First-principles data

r2SCAN run on Ir2AgCu3Al2 (R3m), +2% biaxial strain in the (0001) plane finished: cell volume per atom = 13.7 A^3/atom
PBEsol run on Mg3Zn3Se5Te (P3m1) finished: cell volume per atom = 25.2 A^3/atom
LDA run on FeCo2PtN (P4/mmm), -2% biaxial strain in the (001) plane finished: magnetization M = 1.08 μB/atom
LDA run on Ti2Cu3 (I4/mmm) finished: magnetization M = 0.00 μB/atom